Computed values

Formula, Case, Theory, Remark, Result
amorphous Si3N4 surface with 4.3 NH2 nm⁻² and 4.3 NH nm⁻², "tricarbonyl(1,3-cyclohexadiene)ruthenium adsorbed on a full inhibitor layer of acetic acid (bound by AcOH + NH2* → C2H3O2* + NH3; 4.3 per nm²), in-plane cell area 1.16 nm²", transition-state theory on r²SCAN+rVV10, not checked against measurements; one patch of a glass that a learned potential made; the slab has a lower form; with estimated vibrations, "lg(A/s⁻¹) for desorption of the undissociated molecule, T = 250 °C 18.1"
"methylated a-SiO2 slab modeling SiOCH, bearing 2.8 Si-CH3 groups and 1.4 OH groups per nm²", "H2 adsorbed on a full inhibitor layer of hexafluoroacetylacetone (enol) (bound by Hhfac + OH* → C5HO2F6* + H2O; 0.7 per nm²), in-plane cell area 1.45 nm²", transition-state theory on r²SCAN+rVV10, this method missed its lab check on layers' densities and losses; one patch of a glass that a learned potential made; the slab may have a lower form, "lg(A/s⁻¹) for desorption of the undissociated molecule, T = 250 °C 12.2; log10(k_des/s⁻¹) for molecular desorption at 150 °C 12.7; log10(k_des/s⁻¹) for molecular desorption at 250 °C 12.7; log10(k_des/s⁻¹) for molecular desorption at 350 °C 12.6; log10(k_des/s⁻¹) for molecular desorption at 450 °C 12.5"
"Si(100)-(2×1), with one H on each dimer atom, carrying the product of Mo(CO)6 → Mo(CO)5* + CO", "H2 adsorbed, in-plane cell area 1.18 nm²", transition-state theory on r²SCAN+rVV10, not checked against measurements, "lg(A/s⁻¹) for desorption of the undissociated molecule, T = 250 °C 12.0; log10(k_des/s⁻¹) for molecular desorption at 150 °C 12.4; log10(k_des/s⁻¹) for molecular desorption at 250 °C 12.3; log10(k_des/s⁻¹) for molecular desorption at 350 °C 12.3; log10(k_des/s⁻¹) for molecular desorption at 450 °C 12.2"
amorphous TiO2 with 4.1 OH/nm², "bis(ethylcyclopentadienyl)ruthenium adsorbed on a full inhibitor layer of trimethoxy(propyl)silane (bound by Si(nPr)(OMe)3 + H* → SiC5H13O2* + CH4O; 2.0 per nm²), in-plane cell area 1.46 nm²", transition-state theory on r²SCAN+rVV10, not checked against measurements; one patch of a glass that a learned potential made; with estimated vibrations, "lg(A/s⁻¹) for desorption of the undissociated molecule, T = 250 °C 18.2"